Calculations on the reaction CH3OH* → CH3* + OH* on Ru(10-15) precovered with 1.2 dmbd per nm² (1.69 nm² cell, dmbd: 2,3-dimethylbutadiene) with RPBE//rev-vdW-DF2 (remark: not checked against measurements) yield a reaction energy with each species adsorbed separately of -1.38 eV. With HISS, we obtain for O at an interstitial site in amorphous In-Zn oxide (In:Zn = 1:3 at. ratio) (at a site where it rests at charge 0 as a peroxide ion, with O bonded to Zn at 1.98 Å, Zn at 2.04 Å, Zn at 2.42 Å, and O bonded to Zn at 1.98 Å, Zn at 2.04 Å, Fermi level at the conduction band minimum, against ½O2) (remark: a learned potential made the glass; not checked against measurements, and a related check on crystals missed; a single hole may be bound too weakly; one site in one model; includes a lasting rearrangement of the glass) an energy of formation for charge state -1 of 0.25 eV. Calculations on Zr substituting for Al at the Σ5 (210)[001] symmetric tilt grain boundary in CsCl-type NiAl (one Zr atom per 0.37 nm² of boundary, pulled along its normal at 0 K with the lateral lattice held, 88-site bicrystal 5.7 Å across at its narrowest with boundaries 14 Å apart, strain counted from the clean bicrystal's length, tension positive) with DFT (r2SCAN) yield an axial stress at an applied strain of 0% of -2.0 GPa, an axial stress at an applied strain of 3% of 5.3 GPa, an axial stress at an applied strain of 6% of 10.5 GPa, an axial stress at an applied strain of 9% of 14.7 GPa, an axial stress at an applied strain of 12% of 18.0 GPa and an axial stress at an applied strain of 13.5% of 18.7 GPa. Calculations on an O atom (bonded to 1 In and 3 Zn; 3.87 Å from the defect) at interstitial H (charge -1; as a hydroxyl; nearest metals Zn at 2.5 Å, In at 2.5 Å, Zn at 2.5 Å, In at 2.9 Å and Zn at 3.1 Å) in amorphous InZnO_x (In/Zn = 2/1) with DFT (r2SCAN) (remark: not checked against measurements; a learned potential made the glass; it may ionize in a larger cell; metals trap two of the electrons, and in HSE06 such forms are almost never as stable as charge +1; without the cell's charged background, about 0.2 eV higher per unit of positive charge; with the core hole its sign may differ) yield an initial-state contribution to the O 1s binding energy shift from the average over O atoms in the defect-free film of -0.23 eV and an O 1s binding energy shift in the initial-state approximation, relative to the same atom without the defect of 0.21 eV. Calculations on one Ag atom adsorbed on two epitaxial Ag monolayers constrained to the in-plane lattice of their Pt(111) substrate with DFT-PBEsol (remark: the same calculation in r2SCAN+rVV10 missed its lab check on metal adatoms; the added element's arrangement is assumed) yield an Ead, free-atom reference (negative for exothermic adsorption) of -2.395 eV. With HSE06 ΔSCF on r²SCAN geometries, we obtain for an O atom (neighbours Ga at 1.93 Å (which has 4 O), In at 2.11 Å (5 O), In at 2.23 Å (5 O), In at 2.31 Å (6 O); 2.26 Å from the defect) at an O vacancy holding one H (charge +1; as H on metal; the missing O was bonded to 4 In; nearest metals In at 2.1 Å, In at 2.1 Å, In at 2.4 Å, In at 2.5 Å and Ga at 3.4 Å) in amorphous InGaO_x (In/Ga = 2/1) (remark: not checked against measurements; a learned potential made the glass; without the cell's charged background, about 0.2 eV higher per unit of positive charge) a XPS chemical shift ΔEb of the O 1s level relative to its mean in the defect-free film of 0.42 eV. With LAK on r²SCAN geometries, we obtain for Re-doped InGaZnO4 (R3m, 11.1% of In sites substituted, 1.4×10²¹ cm⁻³) (crystal with Ga and Zn in separate layers, periodic array of neutral dopants, at the undoped r2SCAN lattice, no spin-orbit coupling) (remark: not checked against measurements) a net magnetic moment per dopant of 2.99 Bohr magnetons, a local magnetization on Re of 2.49 Bohr magnetons and a contribution of Re's neighbours to the magnetic moment of 0.14 Bohr magnetons. Calculations on interstitial Ag in cubic SrTiO3 in Pm-3m with DFT (r2SCAN) yield a Bader charge of the Ag atom in charge state +3 of 1.06 e, a Bader charge of the Ag atom in charge state +2 of 0.80 e and a Bader charge of the Ag atom in charge state +1 of 0.53 e. Calculations on the (V_Al + N_i) complex in PdAl in P213 with RPBE + defect scattering theory (remark: not checked against measurements; another form may be the real one) yield a Δρ0/c in the dilute limit of 51.3 μΩ cm per at.%. Calculations on Zr_i diffusion in quartz-type GeO2 (path: the lowest for long-range travel along one line, charge +4) with DFT-PBEsol (remark: a rival form or path lies close; not checked against measurements) yield an activation volume for migration (positive when the barrier increases with pressure) of 2.9 Å3, a ∂Em/∂ε_biax in the (001) plane, tensile strain positive of -43 meV/%, a (∂Em/∂ε)_min over orientations, uniaxial stress along [100], tension positive of -54 meV/% and a (∂Em/∂ε)_max over orientations, uniaxial stress along [100], tension positive of 22 meV/%. With hybrid DFT (HSE06), we obtain for C on B's site next to interstitial H in BN in F-43m (charge +1, spin 1/2, about C3v symmetry, nucleus: C with 1 H at 1.27 Å and 3 N at 1.44 Å, part of the defect and with the most spin) a ¹³C Fermi contact term a of 146 MHz, a dipolar ¹³C hyperfine coupling constant T (A∥ = a_iso + 2T) of 72.6 MHz, a site spin magnetisation (Voronoi-cell integration) of 0.460 electrons, a net s-electron spin within the atom's projector augmented-wave sphere of 0.033 electrons and a p contribution to the site's PAW-sphere spin magnetisation of 0.376 electrons. With DD-RSH-CAM, we obtain for Rh on Sb's site in BiSbTe3 in P2/m (an ordered alloy) a dNN(Rh–Te) at q = 0 of 2.69 Å and a Rh off-site displacement, q = 0 of 0.28 Å. With DD-PBE0 on HSE06 geometries, we obtain for Pd_Ga in zinc blende GaP (charge 0, spin 3/2, about Td symmetry, nucleus: Ga with 4 P at 2.36 Å, 7.7 Å from the atom with the most spin, mean of 12 alike) (remark: the ground state is unsure; the isotropic part lacks core polarization) an isotropic hyperfine parameter a(⁶⁹Ga) of 3.84 MHz and a b(⁶⁹Ga) (axial hf term, A∥ = a + 2b) of 0.54 MHz. Calculations on the (Sn_Ga + Li_Ga) complex in monoclinic Ga2O3 (charge -1, on the Ga site with 6 O at 1.94 to 2.07 Å, atom: Sn with 6 O at 1.97 to 2.15 Å, part of the defect) with r²SCAN ΔSCF (remark: such values missed their lab check, which had only other elements) yield a Sn 3d BE shift referenced to the tin-on-gallium defect with charge +1 of -0.94 eV, an initial-state component of the Sn 3d XPS chemical shift, referenced to tin substituting for gallium in the +1 charge state of -0.95 eV and a final-state contribution to the Sn 3d core-level shift relative to Sn on the Ga site in charge state +1 of 0.01 eV. With ωB97M-V//r²SCAN+rVV10, we obtain for the ligand transfer F* + SiCl(CH3)3 → Cl* + SiF(CH3)3, which hands Cl to a top Ga atom (originally bonded to 5 F) on GaF3(01-12) at its fivefold site (2.01 nm² cell) (remark: not checked against measurements; the ligand ends on another atom) a ΔE_rxn (separated reactants → separated products) of -0.64 eV and a ΔE_des of the gaseous product of 0.91 eV. With optB88-vdW//rev-vdW-DF2, we obtain for the reaction CH3CH2OH* → CH3CHOH* + H* on Mo(110) precovered with 8.9 Cl per nm² (1.12 nm² cell) (remark: the same calculation in rev-vdW-DF2 missed its lab check on clean surfaces' barriers; the layer rearranges into a higher form than its reference, and a lower one may exist; only an estimate, as no saddle converged) an ETS − EIS, with the adsorbed reactant as initial state of 1.45 eV and a transition-state energy referenced to the vapor-phase reactant of 1.10 eV. With ωB97X-D3(BJ), we obtain for the reactant-complex minimum on the gas-phase potential energy surface for the protolysis TaBr5 + (CH3)2NNH2 → Ta(CH3N(CH3)NH)Br4 + HBr (singlet) a ΔS(298 K, 1 bar) relative to separated reactants of -176.4 J/(mol K) and a Hirshfeld charge of the first reactant fragment of -0.22 e. Calculations on the reaction Sc(acac)3* → Sc(CH3C(O)CHC(CH2)O)(acac)2* + H* on Al/Sc-terminated Al3Sc(111) precovered with 15.3 Al per nm² (2.03 nm² cell, acac: acetylacetonate) with harmonic transition-state theory on RPBE//rev-vdW-DF2 (remark: the surface itself rearranges; the layer rearranges into a higher form than its reference, and a lower one may exist; may be too fast, as any rise to the separated fragments isn't counted) yield a log10 of the reactive sticking coefficient at 300 °C of -23.8. With rev-vdW-DF2, we obtain for the band of the symmetric Mo-O stretch of O bonded to Hf and Mo (one mode per cell) at the reacting site after the step O-MoO2Cl* + H2O → O-MoO2(OH)* + HCl (earlier: MoO2Cl2 binds at O-H and loses Cl as HCl) on hydroxylated m-HfO2(-111) (2.3 terminal OH and 2.3 μ-OH per nm²) (1.3 nm² cell) (remark: such values missed their lab check in r2SCAN+rVV10; the product may have lower forms) a vibrational frequency in the harmonic approximation of 854 cm⁻¹. With DFT (r2SCAN), we obtain for the (V_O + Sr_La) complex in rhombohedral LaAlO3 in R-3c (charge +1) an average Bader charge of 2 O atoms 4.2 Å from the defect center of -1.57 e. With transition-state theory on r²SCAN+rVV10, we obtain for the reaction PH2* → PH* + H* (decomposition of an adsorbed fragment; the group's H moves to a surface As atom that is three or more bonds from its site) at two bonded surface atoms (In-PH2 and As-H) on otherwise clean InAs(110) (1.57 nm² cell) (remark: this method missed its lab check on barriers; the surface rearranged as it relaxed) a log10(k/s⁻¹) at 400 °C of 1.0, a log10(k/s⁻¹) at 550 °C of 2.9 and a log10(k/s⁻¹) at 700 °C of 4.2. Calculations on one impact of a neutral 25 eV Ne atom on surface obtained by adding 13.5 F atoms per nm² to pristine Si(100) with tilted dimers in p(2×2) order (incident along the normal, on a line that passes 0.72 Å from F 1.0 Å above the top and 1.81 Å from Si 0.2 Å below the top, slab at 0 K) with DFT (r2SCAN) (remark: not checked against measurements; one trajectory, not a mean; too near zero to tell its sign) yield an E_final − E_initial (relaxed slab + outgoing species at rest vs. untouched slab + free projectile) of -0.13 eV. Calculations on amorphous Ga-Zn-O (Ga:Zn = 5:1) containing one interstitial O2 molecule (charge 0, as a triplet O2 molecule, with O bonded to no metal, and O bonded to no metal) with DFT (r2SCAN) (remark: a learned potential made the glass) yield a length of the O-O bond of 1.204 Å, a highest harmonic frequency from a partial Hessian of the defect atoms only of 1591 cm⁻¹ and a mean atoms-in-molecules (AIM) charge of that oxygen of -0.03 e. With r²SCAN ΔSCF, we obtain for a hydroxyl's O at an O vacancy holding two H (charge +2) in amorphous InGaZnO_x (In/Ga/Zn molar ratio 1/3/6) (remark: a learned potential made the glass; some sites aren't minima in HSE06; some sites include a lasting rearrangement of the glass) a 1σ scatter in ΔEB(O 1s) over 8 sites of 0.43 eV.